Calculated properties

- α-cristobalite SiO2(101) with a single-silanol surface concentration of 4.9 × 10¹⁴ cm⁻², reaction Mg-O-H* + Ti(OMe)4 → Mg-O-Ti(OMe)3* + MeOH (next cycle's ligand exchange; following O-H* + MgCp2 → O-Mg(C5H5)* + CpH and then O-Mg(C5H5)* + H2O → O-Mg(OH)* + CpH; the grafted Mg is bonded to two O and one OH of the surface), 1.63 nm² cell: HSE06-D3(BJ)//r²SCAN+rVV10 (remark: the starting surface has a lower form) lowest unoccupied energy level of the product slab with respect to vacuum, without any gaseous by-product -1.58 eV